First-principles data

r2SCAN shifted to the HSE06 gap predicts that TlVTeO6 (space group P312) has a calculated onset above band gap of 1.04 eV, an onset of direct absorption at 10 per μm of 2.66 eV, a direct absorption at 589 nm of 0.42 per μm and an efficiency of an ideal solar cell 0.5 μm thick by direct absorption of 13.0 %.
r2SCAN+rVV10 gives 2H-NbS2 (space group P63/mmc) a mean electron mass of 2.60 m_e.
HSE predicts that RbTl$_{2}$IF$_{2}$ (space group P2$_{1}$/m, No. 11) has a calculated band gap of 3.58 eV.
r²SCAN predicts that BaMg$_{3}$Au (space group Pm$\bar{3}$m, No. 221) has an energy of formation of -0.33 eV/atom.